At the r2SCAN level, CaPd12Bi3 (P4/mmm) shows a volume per atom of 17 Å³ per atom.

At the r2SCAN level, Al5Pd4Rh (P4/mmm, #123) shows a nearest-neighbour bond length d(Rh–Al) of 2.60 Å and a nearest-neighbour bond length d(Pd–Al) of 2.64 Å.

According to r2SCAN, AuCu2Ni (P4/mmm, #123) has a volume per atom of 13 Å³ per atom.

At the r²SCAN+rVV10 level, Ba2GeS4 (P2_1/m, #11) shows a mean Bader charge on barium atoms of 1.52 e, a mean Bader charge on germanium atoms of 1.39 e and a mean Bader charge on sulfur atoms of -1.11 e.

At the r²SCAN+U level, PuScCdO6 (P-31c, #163) shows a net magnetization of 0.1 μB per atom.

At the HSE06 level, YCs2P2S7 (C2, #5) shows a calculated lowest direct bandgap of 3.30 eV and a calculated band gap including spin-orbit coupling of 3.29 eV.

According to r2SCAN, Bi2Rh2Sr (P2_1/m, #11) has a real permittivity ε′ at 633 nm of -4.0 and a dielectric loss factor ε″ at 633 nm wavelength of 13.

According to r²SCAN+rVV10, UYPo4 (Imm2, #44) has a nearest-neighbour bond length d(Y–Po) of 3.12 Å, a dNN(Po–Po) of 3.16 Å and a nearest-neighbour bond length d(U–Po) of 3.17 Å.